Simulation summary

BaAgCuSb₂, (100)-oriented slab, about 7 Å thick (on the ordered crystal's own axes), with Li for the outermost Cu; GGA-PBEsol; mean NN distance 2.828 Å; thickness d from the bottommost to the topmost atom 5.400 Å; nearest-neighbor distance between a substituted site and the rest of the film 2.791 Å